Relaxed structures from a DFT study of Cl on O's site next to Y on Al's site in Al2O3 (R-3c)

They can include metastable forms, forms that only their symmetry keeps from distorting, and reference structures, such as a clean host or a free molecule. Many lattices were held, and may come from another functional. Learned potentials proposed many of the starting structures, and made any amorphous part.

A supercell with the defect (75 Al, 1 Cl, 113 O and 1 Y atoms, charge +2, net moment 1 μB), relaxed in HSE06:
190
Lattice="4.7596 10.9917 -4.3321 7.1393 -9.6178 -4.3321 -11.8989 -1.374 -4.3321" pbc="T T T"
Al -0.009 -0.004 -11.059
Al 0.013 -2.727 -10.589
Al -2.396 1.369 -10.566
Al 2.368 1.374 -10.519
O -3.08 -5.33 -9.773
O -3.107 -2.83 -9.753
O 1.663 -2.84 -9.753
O -0.907 -4.095 -9.742
O -0.727 -1.251 -9.735
O 4.045 -1.281 -9.728
O -3.307 0.003 -9.732
O 1.452 0.004 -9.719
O 6.21 -0.005 -9.746
O 4.024 1.244 -9.724
O -0.735 1.266 -9.734
O -3.111 2.861 -9.728
O 1.643 2.861 -9.733
O -0.926 4.121 -9.737
O -3.103 5.383 -9.732
Al -4.757 -5.495 -8.913
Al 0.011 -5.48 -8.892
Al -2.38 -1.363 -8.901
Al 2.389 -1.354 -8.896
Al 7.153 -1.334 -8.905
Al -4.759 2.737 -8.916
Al 4.744 2.736 -8.894
Al -0.008 2.75 -8.913
Al -2.359 6.865 -8.908
Al 2.322 -4.046 -8.468
Al -2.374 -4.111 -8.427
Al -4.761 -0.008 -8.429
Al -0.001 -0.004 -8.412
Al 4.761 -0.004 -8.407
Al 9.515 0.019 -8.426
Al -2.383 4.121 -8.419
Al 2.382 4.128 -8.428
Al -4.761 8.151 -8.409
Al -4.9 -8.275 -8.348
O -3.829 -9.636 -7.558
O -4.052 -6.783 -7.586
O 0.706 -6.768 -7.57
O -6.224 -5.493 -7.567
O -1.464 -5.507 -7.59
O 5.486 -4.268 -7.59
O -4.026 -4.247 -7.595
O 0.719 -4.229 -7.583
O -6.391 -2.648 -7.587
O -1.65 -2.624 -7.581
O 3.112 -2.645 -7.579
O 7.884 -2.565 -7.594
O -3.832 -1.371 -7.581
O 0.926 -1.381 -7.58
O 5.688 -1.375 -7.582
O 10.457 -1.326 -7.586
O -6.405 -0.122 -7.585
O -1.644 -0.089 -7.551
O 3.114 -0.123 -7.582
O 7.864 -0.088 -7.587
O -4.051 1.483 -7.6
O 0.724 1.485 -7.56
O 5.477 1.484 -7.573
O 10.233 1.491 -7.563
O -1.453 2.749 -7.558
O 3.286 2.747 -7.566
O 8.043 2.739 -7.563
O -6.21 2.76 -7.593
O -4.034 4.014 -7.583
O 0.729 4.007 -7.573
O 5.48 4.008 -7.589
O -6.388 5.632 -7.587
O 3.112 5.622 -7.606
O -3.811 6.836 -7.567
O 0.931 6.887 -7.612
O -6.406 8.131 -7.567
O -1.638 8.113 -7.574
O -6.476 -8.359 -7.54
O -1.626 -8.41 -7.547
O -1.634 5.581 -7.542
O -4.018 9.625 -7.509
O 3.106 -5.429 -7.378
Al -4.744 -2.76 -6.751
Al -7.115 1.362 -6.754
Al -2.42 1.389 -6.776
Al -4.762 5.487 -6.758
Al 0.047 5.525 -6.779
Al 4.756 5.502 -6.763
Al 2.295 -6.961 -6.665
Al -7.157 -6.853 -6.713
Al -2.389 -6.887 -6.743
Al -0.006 -2.737 -6.731
Al 4.771 -2.743 -6.739
Al 9.528 -2.635 -6.745
Al 2.386 1.348 -6.743
Al 7.129 1.375 -6.734
Al -2.365 9.589 -6.707
Al -9.304 3.034 -6.425
Al 2.362 -9.648 -6.264
Al -4.765 -5.501 -6.263
Al -0.031 -5.496 -6.255
Al -7.125 -1.404 -6.27
Al -2.383 -1.373 -6.262
Al 2.385 -1.389 -6.255
Al 7.134 -1.36 -6.256
Al 0.018 2.731 -6.294
Al 4.764 2.748 -6.262
Al -4.795 2.754 -6.286
Al -2.368 6.876 -6.262
Al 2.405 6.914 -6.289
Al 7.143 6.87 -6.25
Al 4.676 -5.458 -6.133
O -3.147 2.649 -5.486
O 1.473 5.543 -5.488
O 4.056 6.785 -5.452
O 4.009 -9.73 -5.422
O 1.627 -8.163 -5.401
O 6.377 -8.161 -5.37
O -0.932 -6.88 -5.414
O 3.787 -6.884 -5.369
O -3.113 -5.617 -5.426
O 1.63 -5.606 -5.411
O 6.336 -5.588 -5.379
O -5.48 -4.02 -5.414
O -0.738 -4.004 -5.424
O 4 -3.979 -5.388
O -8.053 -2.765 -5.404
O 6.218 -2.754 -5.429
O -3.302 -2.746 -5.432
O 1.447 -2.749 -5.416
O -10.223 -1.536 -5.37
O -5.488 -1.507 -5.423
O -0.737 -1.474 -5.41
O 4.038 -1.489 -5.417
O -7.836 0.076 -5.393
O -3.137 0.119 -5.428
O 1.668 0.101 -5.442
O 6.413 0.112 -5.417
Cl -10.306 1.394 -5.449
O -5.692 1.369 -5.424
O 3.844 1.369 -5.417
O 1.628 2.643 -5.361
O 6.402 2.634 -5.419
O -7.815 2.673 -5.442
O -5.475 4.25 -5.401
O 4.049 4.258 -5.449
O -3.314 5.495 -5.394
O 6.23 5.495 -5.423
O -0.718 6.759 -5.417
O 6.416 8.336 -5.398
O 1.654 8.374 -5.425
O 3.83 9.627 -5.411
O -0.904 1.453 -5.273
O -0.669 4.174 -5.32
Al -2.359 4.153 -4.723
Al 2.414 4.18 -4.669
Al 4.719 -8.273 -4.556
Al -2.389 -4.122 -4.596
Al -4.816 -0.03 -4.581
Al 0.036 -0.044 -4.554
Al 4.78 -0.019 -4.577
Al 4.751 8.256 -4.577
Al 2.353 -4.105 -4.547
Al -9.363 -0.232 -4.415
Al -0.013 -2.764 -4.087
Al -4.755 -2.748 -4.106
Al 4.758 -2.747 -4.078
Al -2.529 1.316 -4.148
Al -7.135 1.371 -4.09
Al 2.466 1.35 -4.111
Al 4.827 5.538 -4.133
Al 0.033 5.62 -4.125
Al 2.376 -6.874 -4.045
O 0.923 -4.131 -3.26
O -1.662 -2.838 -3.262
O -4.033 -1.261 -3.261
O 0.887 1.043 -3.252
O -4.118 1.234 -3.256
O 3.16 2.922 -3.297
O -2.222 2.961 -3.308
O 1.114 4.398 -3.32
O 3.217 5.545 -3.307
O 3.1 -5.378 -3.236
O 3.106 -2.861 -3.236
O 0.711 -1.326 -3.222
O -6.244 -0.03 -3.248
O 3.339 -0.022 -3.245
O -1.466 0.069 -3.233
Y -0.172 2.798 -2.957
Al -2.38 -1.351 -2.41
Al 2.38 -1.384 -2.403
Al 0.018 -0.019 -1.873
